First-principles data

At the r²SCAN level, VIrB<sub>3</sub> (Cmcm) shows a quadrupole coupling size (Ir) of 93.5 MHz and a highest NQR line (Ir) of 48.8 MHz.

At the r²SCAN level, HfAuAl2 (P4/mmm) shows a quadrupole coupling size (Au) of 270 MHz and a highest NQR line (Au) of 135 MHz.

According to r²SCAN, SrAuIn<sub>3</sub> (I4mm) has a quadrupole coupling size (Au) of 123 MHz and a highest NQR line (Au) of 61.6 MHz.

According to r²SCAN+rVV10, CsHgI<sub>3</sub> (C2/m) has a quadrupole coupling size (Hg) of 151 MHz and a highest NQR line (Hg) of 84.4 MHz.